We ran r2SCAN on a (110) film of PdNi3 (about 8 Å thick ({111} on the underlying cubic axes), with Au for the outermost Pd) and found that its magnetization M is 0.63 μB per atom.
We ran PBEsol on Zn₃Si₂GeN₆ [C2/m, no. 12] and found that its low-frequency dielectric constant is 48.9.
We ran PBEsol on a thin (111)-oriented layer of CoSi₂ (≈12 Å thick, Si → Cu substitution at the outermost Si sites) and found that its mean nearest-neighbour distance is 2.268 Å, its out-of-plane distance between the outermost atoms is 10.63 Å and its shortest interatomic distance between a substituted site and the remainder of the film is 2.316 Å.
We ran BLYP on Ga substituting for Al (next to 6 Al, 3 Hf and 3 Nb) in HfNb3Al2C2 [P3m1] (12.5% Ga) and found that its average DOS within approximately ±0.4 eV of the Fermi level is 0.365 states/eV per atom.
We ran MACE-MPA-0 (machine-learned potential) on the (101̄0) SnSi₃ surface [P3̄m1, no. 164] (H-capped slab of thickness 10.5 Å) and found that its surface formation energy with respect to the bulk and H₂ molecules is 0.041 J m-2.
We ran PBE on BiPt₂Y₂Sb [R3m, no. 160] and found that its unit-cell edge length a is 4.722 Å, its c-axis length is 23.16 Å, its density is 10.01 g/cm3, its mean nearest-neighbour distance is 2.858 Å and its shortest interatomic distance is 2.829 Å.
We ran PBE on the (112̄0) PbAlZr₄ surface [P6̄m2, no. 187] (10.0 Å thick film) (remark: doubtful: it includes the strain energy of another functional's geometry) and found that its surface formation energy is 1.38 J m-2.
We ran SevenNet-0+D3(BJ) (machine-learned potential) on a substitutional Al impurity at the Si site (site 1 of 2) in HfSiC₂ [P3m1, no. 156] (substitution level 1/8) and found that its substitution energy is 1.17 eV.
We ran SevenNet-0 (machine-learned potential) on MoWSi₄ [C2/m, no. 12] and found that its minimum optical phonon frequency ω_min at the Γ point (imaginary modes negative) is 78.19 cm-1.
When a substitutional As impurity at the C site in In₂CS [R3m, no. 160] (25% As-doped) is calculated with PBEsol, the unit-cell edge length a is 3.926 Å, the c-axis length is 19.92 Å, the ⟨d_NN⟩ (dopant site, 4-fold coordination) is 2.576 Å and the relative variation of the volume per atom is 8.185 %.
When a neutral As vacancy in Al₃PAsSb [P3m1, no. 156] (periodic cell with 24 atoms) is calculated with PBEsol+D3 (remark: doubtful: the moment doesn't fit the electron count, so bands are partly filled on this k-mesh), the net spin magnetic moment per cell is 0.767 Bohr magnetons and the max. atomic spin moment m_s is 0.038 Bohr magnetons.
When the (110) SnNiCuAg surface [F4̄3m, no. 216] (8.9 Å thick film) is calculated with PBE, the average DOS within approximately ±0.2 eV of the Fermi level is 0.463 states/eV per atom.
When the (001) SnAgAu₂ surface [Cmcm, no. 63] (7.4 Å thick film) is calculated with optB88-vdW (remark: doubtful), the average DOS within approximately ±0.2 eV of the Fermi level is 0.396 states/eV per atom.
When a substitutional As impurity at the Si site (next to 4 Si) in GeSi₂ [P3m1, no. 156] (substitution level 1/36) is calculated with PET-MAD-S 1.6 (machine-learned potential), the substitution energy is 0.22 eV.
When HfTiV2O8 [Immm] is calculated with WC, the calculated band gap is 0.00 eV.
When a neutral Al self-interstitial in Al₂InP₃ [I4̄m2, no. 119] (30-atom simulation cell, with respect to the elemental phases) is calculated with PBE (remark: doubtful: it includes the strain energy of another functional's geometry), the formation energy E_f is 4.03 eV.
When the (100) NiPdGeSi surface [Pmn2₁, no. 31] (8.4 Å thick film) is calculated with PBE, the average DOS within approximately ±0.2 eV of the Fermi level is 0.455 states/eV per atom.
We ran HSE06@PBE on an isolated sheet of Mo₄SeS₃Te₄ (remark: doubtful) and found that its conduction band minimum below the vacuum level is 4.18 eV.
We ran HSE06@PBE on Ga₃InSe₄ [P3m1, no. 156] and found that its calculated maximum bandgap in the neighbourhood of the Fermi energy is 1.303 eV and its calculated energy of the lowest unoccupied state relative to the highest occupied state is 1.303 eV.
We ran PBEsol on wurtzite AlN [P63mc] (under -0.5% of biaxial strain in the (0001) plane) and found that its calculated maximum bandgap in the neighbourhood of the Fermi energy is 4.216 eV and its calculated energy of the lowest unoccupied state relative to the highest occupied state is 4.216 eV. Experimentally, unstrained AlN (wurtzite, P63mc) has a band gap of 6.2 eV (298 K).
We ran PBE on PbCaBa₂O [P4/mmm, no. 123] and found that its bulk modulus K is 38 GPa.
When an isolated sheet of SnSSe [Cm, no. 8] (1 layer thick) is calculated with PBE+D3(BJ), the cleaving energy is 0.34 J m-2.
We ran PBE on a substitutional Zn impurity at the Al site in AlGa₂InO₆ [R3, no. 146] (substitution level 1/4) and found that its unit-cell edge length a is 5.165 Å, its c-axis length is 13.78 Å, its ⟨d_NN⟩ (dopant site, 6-fold coordination) is 2.118 Å and its relative variation of the volume per atom is 1.825 %.
We ran GFN1-xTB (tight binding) on a neutral Se-on-S antisite (next to 1 Nb and 2 W) in a sheet of NbWS2Se2 (36-atom cell) and found that its average DOS within approximately ±0.4 eV of the Fermi level is 0.569 states/eV per atom.